Computed values

| Compound | Case | Functional | Remark | Result |
|---|---|---|---|---|
| decomposition step of surface-bound cyclic CH(CH2CH3)CH2CH2CH2CH2 to cyclic C(CH2CH3)CH2CH2CH2CH2 plus adsorbed H on Ru(10-11) | - | harmonic transition-state theory on r2SCAN+rVV10//rev-vdW-DF2 | the same calculation in rev-vdW-DF2 missed its lab check on barriers | log10 of the forward rate constant in s⁻¹ (200 °C) 8.4; log10 of the forward rate constant in s⁻¹ (300 °C) 9.0; log10 of the forward rate constant in s⁻¹ (400 °C) 9.4; log10 of the backward rate constant in s⁻¹ (300 °C, per site at unit coverages) 6.0; log10 of the reaction probability per collision from the gas (300 °C) 0.0 |
| loss of one H atom from adsorbed SiHOCH(CH3)2 to the surface, forming SiOCH(CH3)2* and H*, on Si-terminated TiSi2 (C54) (111) | - | harmonic transition-state theory on optB88-vdW//rev-vdW-DF2 | the same calculation in rev-vdW-DF2 missed its lab check on barriers | log10 of the forward rate constant in s⁻¹ (200 °C) 6.5; log10 of the forward rate constant in s⁻¹ (300 °C) 7.6; log10 of the forward rate constant in s⁻¹ (400 °C) 8.5; log10 of the backward rate constant in s⁻¹ (300 °C, per site at unit coverages) 9.4 |
| CH2CHCHCHCHCH* → CH2CHCHCCHCH* + H* on Cu(111) | - | harmonic transition-state theory on r2SCAN+rVV10//rev-vdW-DF2 | the same calculation in rev-vdW-DF2 missed its lab check on barriers | log10 of the forward rate constant in s⁻¹ (200 °C) 2.6; log10 of the forward rate constant in s⁻¹ (300 °C) 4.4; log10 of the forward rate constant in s⁻¹ (400 °C) 5.7; log10 of the backward rate constant in s⁻¹ (300 °C, per site at unit coverages) 6.7 |
| CH3C(CH2)(CH3)N* → CH3C(CH2)CH3* + N* on Mo(321) | - | harmonic transition-state theory on r2SCAN+rVV10//rev-vdW-DF2 | the same calculation in rev-vdW-DF2 missed its lab check on barriers | log10 of the forward rate constant in s⁻¹ (200 °C) 3.9; log10 of the forward rate constant in s⁻¹ (300 °C) 5.7; log10 of the forward rate constant in s⁻¹ (400 °C) 6.9; log10 of the backward rate constant in s⁻¹ (300 °C, per site at unit coverages) 2.1 |
| elementary step cyclo[C(CHCH3)CHCHCHCH]* → cyclo[C(CHCH3)CCHCHCH]* + H* on the Ni/Si-terminated NiSi(111) surface | - | harmonic transition-state theory on RPBE//rev-vdW-DF2 | the surface itself rearranges | log10 of the forward rate constant in s⁻¹ (200 °C) -6.0; log10 of the forward rate constant in s⁻¹ (300 °C) -2.9; log10 of the forward rate constant in s⁻¹ (400 °C) -0.7; log10 of the backward rate constant in s⁻¹ (300 °C, per site at unit coverages) -5.3; log10 of the reaction probability per collision from the gas (300 °C) -13.9 |
| the reaction HCOOH* → CHOH* + O* on Co(0001) | - | harmonic transition-state theory on optB88-vdW//rev-vdW-DF2 | the same calculation in rev-vdW-DF2 missed its lab check on barriers; the barrier may be far too high, as the path may not begin at the reactant's lowest pose | log10 of the forward rate constant in s⁻¹ (200 °C) 4.0; log10 of the forward rate constant in s⁻¹ (300 °C) 5.4; log10 of the forward rate constant in s⁻¹ (400 °C) 6.3; log10 of the backward rate constant in s⁻¹ (300 °C, per site at unit coverages) 4.6; log10 of the reaction probability per collision from the gas (300 °C) -5.2 |
| dissociation of SiClCH3* into SiCH3* and Cl* on the Si-terminated TiSi(210) surface (lattice parameters b < c < a) | - | harmonic transition-state theory on RPBE//rev-vdW-DF2 | - | log10 of the forward rate constant in s⁻¹ (200 °C) 10.2; log10 of the forward rate constant in s⁻¹ (300 °C) 10.7; log10 of the forward rate constant in s⁻¹ (400 °C) 11.0; log10 of the backward rate constant in s⁻¹ (300 °C, per site at unit coverages) 13.0 |
| reaction H2O* + O* → 2 OH* on Al-terminated θ-CuAl2(001) | - | harmonic transition-state theory on RPBE//rev-vdW-DF2 | - | log10 of the forward rate constant in s⁻¹ (200 °C, per site at unit coverages) 11.9; log10 of the forward rate constant in s⁻¹ (300 °C, per site at unit coverages) 12.0; log10 of the forward rate constant in s⁻¹ (400 °C, per site at unit coverages) 12.1; log10 of the backward rate constant in s⁻¹ (300 °C, per site at unit coverages) 10.7 |
| elementary step O2* → 2 O* on RhAl(110) with mixed Al/Rh termination | - | harmonic transition-state theory on RPBE//rev-vdW-DF2 | it probably has a faster way to split | log10 of the forward rate constant in s⁻¹ (200 °C) 12.7; log10 of the forward rate constant in s⁻¹ (300 °C) 12.7; log10 of the forward rate constant in s⁻¹ (400 °C) 12.8; log10 of the backward rate constant in s⁻¹ (300 °C, per site at unit coverages) -24.5; log10 of the reaction probability per collision from the gas (300 °C) 0.0 |
| dissociation of SiI2N(C(CH3)(NCH3))(CH3)* into Me-amd* and SiI2* on Si-terminated NiSi2(111) | Me-amd: N,N'-dimethylacetamidinate | harmonic transition-state theory on rev-vdW-DF2 | this method missed its lab check on barriers; a reactant or product has no intact minimum | log10 of the forward rate constant in s⁻¹ (200 °C) 5.8; log10 of the forward rate constant in s⁻¹ (300 °C) 7.0; log10 of the forward rate constant in s⁻¹ (400 °C) 7.9 |
| elementary step SiClF3* → SiClF2* + F* on the Ru/Si-terminated (110) surface of RuSi in the CsCl structure type | - | harmonic transition-state theory on RPBE//rev-vdW-DF2 | the saddle is mainly another motion than the bond's breaking; the reactant is unbound in this method, so this means little | log10 of the forward rate constant in s⁻¹ (200 °C) -2.3; log10 of the forward rate constant in s⁻¹ (300 °C) 0.1; log10 of the forward rate constant in s⁻¹ (400 °C) 1.9 |
| reaction MoO2Cl2* + Si* → MoO2Cl* + SiCl* on Si-terminated hexagonal MoSi2(10-11) | - | harmonic transition-state theory on r2SCAN+rVV10//rev-vdW-DF2 | the same calculation in rev-vdW-DF2 missed its lab check on barriers | log10 of the forward rate constant in s⁻¹ (200 °C, per site at unit coverages) -0.3; log10 of the forward rate constant in s⁻¹ (300 °C, per site at unit coverages) 2.0; log10 of the forward rate constant in s⁻¹ (400 °C, per site at unit coverages) 3.6; log10 of the backward rate constant in s⁻¹ (300 °C, per site at unit coverages) -0.1 |
| decomposition of adsorbed Co(CO)4 to adsorbed Co(CO)3 and adsorbed CO on Al/Co-terminated CoAl(110) | - | harmonic transition-state theory on optB88-vdW//rev-vdW-DF2 | the same calculation in rev-vdW-DF2 missed its lab check on barriers; it probably has a faster way to split; no saddle, as the path falls straight to the products | log10 of the forward rate constant in s⁻¹ (200 °C) 11.7; log10 of the forward rate constant in s⁻¹ (300 °C) 11.9; log10 of the forward rate constant in s⁻¹ (400 °C) 12.0; log10 of the backward rate constant in s⁻¹ (300 °C, per site at unit coverages) 4.3; log10 of the reaction probability per collision from the gas (300 °C) 0.0 |
| β-Mo2N(001) surface reaction NH2(ad) + O(ad) → NH(ad) + OH(ad) (Mo/N termination) | - | harmonic transition-state theory on rev-vdW-DF2 | this method missed its lab check on barriers | log10 of the forward rate constant in s⁻¹ (200 °C, per site at unit coverages) 2.4; log10 of the forward rate constant in s⁻¹ (300 °C, per site at unit coverages) 4.2; log10 of the forward rate constant in s⁻¹ (400 °C, per site at unit coverages) 5.5; log10 of the backward rate constant in s⁻¹ (300 °C, per site at unit coverages) 4.5 |
| CH3C(CH2)CH2* → CH3C(CH)CH2* + H* on the Si-terminated Mo3Si(110) surface | - | harmonic transition-state theory on optB88-vdW//rev-vdW-DF2 | the same calculation in rev-vdW-DF2 missed its lab check on barriers | log10 of the forward rate constant in s⁻¹ (200 °C) 2.4; log10 of the forward rate constant in s⁻¹ (300 °C) 4.1; log10 of the forward rate constant in s⁻¹ (400 °C) 5.3; log10 of the backward rate constant in s⁻¹ (300 °C, per site at unit coverages) 6.9 |
| elementary step Ni(CO)4* → Ni(CO)3* + CO* on the Al/Ni termination of NiAl(110) in the presence of 22.4 preadsorbed Ni atoms/nm² | in-plane cell area 0.94 nm² | harmonic transition-state theory on rev-vdW-DF2 | this method missed its lab check on clean surfaces' barriers; the surface itself rearranges; an adsorbed state may be short-lived; it may split as it lands; may be too fast, as any rise to the separated fragments isn't counted | log10 of the forward rate constant in s⁻¹ (200 °C) 9.0; log10 of the forward rate constant in s⁻¹ (300 °C) 9.7; log10 of the forward rate constant in s⁻¹ (400 °C) 10.1 |
| the reaction CH3C(CH3)NCH* → CH3C(CH2)NCH* + H* on Si-terminated CoSi2(111) | - | harmonic transition-state theory on RPBE//rev-vdW-DF2 | - | log10 of the forward rate constant in s⁻¹ (200 °C) 1.4; log10 of the forward rate constant in s⁻¹ (300 °C) 3.3; log10 of the forward rate constant in s⁻¹ (400 °C) 4.7; log10 of the backward rate constant in s⁻¹ (300 °C, per site at unit coverages) 6.8 |
| decomposition of chemisorbed or physisorbed HfNBr2 to surface-bound HfNBr and Br on Hf/N-terminated HfN(100) | - | harmonic transition-state theory on rev-vdW-DF2 | this method missed its lab check on barriers; the program warned about an electronic state | log10 of the forward rate constant in s⁻¹ (200 °C) 3.5; log10 of the forward rate constant in s⁻¹ (300 °C) 5.1; log10 of the forward rate constant in s⁻¹ (400 °C) 6.2; log10 of the backward rate constant in s⁻¹ (300 °C, per site at unit coverages) 8.3 |
| the reaction SiH3N(CH3)2* → SiH2N(CH3)2* + H* on Si-terminated PtSi(011) (axes b < a < c) | - | harmonic transition-state theory on RPBE//rev-vdW-DF2 | DFT didn't follow the whole path | log10 of the forward rate constant in s⁻¹ (200 °C) 7.3; log10 of the forward rate constant in s⁻¹ (300 °C) 8.1; log10 of the forward rate constant in s⁻¹ (400 °C) 8.7; log10 of the backward rate constant in s⁻¹ (300 °C, per site at unit coverages) -0.5; log10 of the reaction probability per collision from the gas (300 °C) -8.0 |
| decomposition step of surface-bound cyclic CH2CH2CH2CH2CH2 to cyclic CH2CH2CH2CH2CH plus adsorbed H on Ni(111) | - | harmonic transition-state theory on rev-vdW-DF2 | this method missed its lab check on barriers | log10 of the forward rate constant in s⁻¹ (200 °C) 5.8; log10 of the forward rate constant in s⁻¹ (300 °C) 6.9; log10 of the forward rate constant in s⁻¹ (400 °C) 7.7; log10 of the backward rate constant in s⁻¹ (300 °C, per site at unit coverages) 8.3; log10 of the reaction probability per collision from the gas (300 °C) -4.4 |
| reaction of Ir(CH2CHCH2)* with H* forming Ir* and CH3CHCH2* on Ir(111) | - | harmonic transition-state theory on RPBE//rev-vdW-DF2 | the saddle is only one stage's, and another may be higher; DFT didn't follow the whole path | log10 of the forward rate constant in s⁻¹ (200 °C, per site at unit coverages) -10.0; log10 of the forward rate constant in s⁻¹ (300 °C, per site at unit coverages) -6.2; log10 of the forward rate constant in s⁻¹ (400 °C, per site at unit coverages) -3.6; log10 of the backward rate constant in s⁻¹ (300 °C, per site at unit coverages) 6.1 |
| surface reaction AlBr_ad → Al_ad + Br_ad on the Al termination of Al3Ta(110) | - | harmonic transition-state theory on rev-vdW-DF2 | this method missed its lab check on barriers; the surface itself rearranges; the saddle is mainly another motion than the bond's breaking | log10 of the forward rate constant in s⁻¹ (200 °C) 11.4; log10 of the forward rate constant in s⁻¹ (300 °C) 11.6; log10 of the forward rate constant in s⁻¹ (400 °C) 11.8 |
| decomposition SiH2F2* → SiH2F* + F* over Si-terminated IrSi(011), indexed with b < a < c | - | harmonic transition-state theory on rev-vdW-DF2 | this method missed its lab check on barriers; the path may rise further; only an estimate, as no saddle converged | log10 of the forward rate constant in s⁻¹ (200 °C) 6.6; log10 of the forward rate constant in s⁻¹ (300 °C) 7.4; log10 of the forward rate constant in s⁻¹ (400 °C) 8.1; log10 of the backward rate constant in s⁻¹ (300 °C, per site at unit coverages) -4.6; log10 of the reaction probability per collision from the gas (300 °C) -5.5 |
| the reaction Rh(acac)(CO)2* → Rh(CH3C(O)CHC(CH2)O)(CO)2* + H* on Si-terminated MnP-type RhSi(011) (axes b < a < c) | acac: acetylacetonate | harmonic transition-state theory on r2SCAN+rVV10//rev-vdW-DF2 | the same calculation in rev-vdW-DF2 missed its lab check on barriers | log10 of the forward rate constant in s⁻¹ (200 °C) 10.5; log10 of the forward rate constant in s⁻¹ (300 °C) 10.9; log10 of the forward rate constant in s⁻¹ (400 °C) 11.2; log10 of the backward rate constant in s⁻¹ (300 °C, per site at unit coverages) 9.5; log10 of the reaction probability per collision from the gas (300 °C) 0.0 |
| the reaction SiH3Cl* → SiH2Cl* + H* on Si-terminated HfSi(210) (axes b < c < a) | - | harmonic transition-state theory on RPBE//rev-vdW-DF2 | it probably has a faster way to split | log10 of the forward rate constant in s⁻¹ (200 °C) 11.5; log10 of the forward rate constant in s⁻¹ (300 °C) 11.9; log10 of the forward rate constant in s⁻¹ (400 °C) 12.2; log10 of the backward rate constant in s⁻¹ (300 °C, per site at unit coverages) 11.6; log10 of the reaction probability per collision from the gas (300 °C) -0.1 |
| reaction CH2CN* + O* → CHCN* + OH* on the W(110) surface | - | harmonic transition-state theory on r2SCAN+rVV10//rev-vdW-DF2 | the same calculation in rev-vdW-DF2 missed its lab check on barriers | log10 of the forward rate constant in s⁻¹ (200 °C, per site at unit coverages) -5.4; log10 of the forward rate constant in s⁻¹ (300 °C, per site at unit coverages) -2.2; log10 of the forward rate constant in s⁻¹ (400 °C, per site at unit coverages) 0.0; log10 of the backward rate constant in s⁻¹ (300 °C, per site at unit coverages) 6.1 |
| the reaction Ir(CH3CH(CH2)CH3)F5* → IrF5* + CH3CH(CH2)CH3* on Al/Ir-terminated IrAl(110) | - | harmonic transition-state theory on optB88-vdW//rev-vdW-DF2 | the same calculation in rev-vdW-DF2 missed its lab check on barriers; a bond is so stretched that an adsorbate may be little more than its pieces; the barrier may be far too high, as the path may not begin at the reactant's lowest pose; only an estimate, as no saddle converged | log10 of the forward rate constant in s⁻¹ (200 °C) 7.4; log10 of the forward rate constant in s⁻¹ (300 °C) 8.2; log10 of the forward rate constant in s⁻¹ (400 °C) 8.9 |
| decomposition step of surface-bound cyclic C(CF3)CHC(CF3)OSiHO to cyclic C(CF3)CHC(CF3)OSiO plus adsorbed H on Rh(111) | - | harmonic transition-state theory on rev-vdW-DF2 | this method missed its lab check on barriers | log10 of the forward rate constant in s⁻¹ (200 °C) 10.0; log10 of the forward rate constant in s⁻¹ (300 °C) 10.7; log10 of the forward rate constant in s⁻¹ (400 °C) 11.1; log10 of the backward rate constant in s⁻¹ (300 °C, per site at unit coverages) 11.4 |
| the reaction CH3CH(C)CH3* → CH3C(C)CH3* + H* on Al-terminated γ-TiAl(110) | - | harmonic transition-state theory on optB88-vdW//rev-vdW-DF2 | the same calculation in rev-vdW-DF2 missed its lab check on barriers | log10 of the forward rate constant in s⁻¹ (200 °C) 5.7; log10 of the forward rate constant in s⁻¹ (300 °C) 7.1; log10 of the forward rate constant in s⁻¹ (400 °C) 8.0; log10 of the backward rate constant in s⁻¹ (300 °C, per site at unit coverages) 5.4 |
| SiCl2N(CH3)2* -> SiClN(CH3)2* + Cl* on δ-Ni2Si(100) with Ni termination, in the b < a < c setting | - | harmonic transition-state theory on rev-vdW-DF2 | this method missed its lab check on barriers | log10 of the forward rate constant in s⁻¹ (200 °C) 10.5; log10 of the forward rate constant in s⁻¹ (300 °C) 10.8; log10 of the forward rate constant in s⁻¹ (400 °C) 11.1; log10 of the backward rate constant in s⁻¹ (300 °C, per site at unit coverages) 9.0 |